HfTiMoNi (space group P4mm), (110) surface, 11.2 Å film
functional: GGA-PBEsol
electronic DOS in a window of about ±0.2 eV centered on the Fermi energy: 1.140 states/eV per atom

Mo4Ta5 (space group I4/mmm)
functional: GGA-PBEsol
electronic DOS in a window of about ±0.2 eV centered on the Fermi energy: 0.696 states/eV per atom
Voigt–Reuss–Hill shear modulus: 92.15 GPa
polycrystalline Young's modulus (Hill): 245.0 GPa
c11: 384.4 GPa
c12: 177.0 GPa
c13: 154.5 GPa

Hf2GaN (space group R-3m), (11-20) surface, 4.8 Å film
functional: GGA-PBEsol
electronic DOS in a window of about ±0.2 eV centered on the Fermi energy: 0.512 states/eV per atom

Zr3Sc2C4 (space group C2/m), (1 1 0) surface plane, 12.5 Å film
functional: HSE
electronic DOS in a window of about ±0.2 eV centered on the Fermi energy: 0.260 states/eV per atom

Ag4CuS2 (space group R-3m)
functional: vdW-DF3-opt2
electronic DOS in a window of about ±0.2 eV centered on the Fermi energy: 0.343 states/eV per atom

ReB2-type WB2 (space group P63/mmc)
functional: WC
electronic DOS in a window of about ±0.2 eV centered on the Fermi energy: 0.123 states/eV per atom

RhPd3 (space group I4/mmm), (100) surface, 5.8 Å film
functional: HSE
electronic DOS in a window of about ±0.2 eV centered on the Fermi energy: 0.398 states/eV per atom
spin polarization near the Fermi level: -32.56 %
highest spin magnetic moment among all atomic sites: 1.602 μB

AlPdZr2 (space group P4/mmm), (1 1 0) surface plane, 10.6 Å film
functional: HSE12s
electronic DOS in a window of about ±0.2 eV centered on the Fermi energy: 0.552 states/eV per atom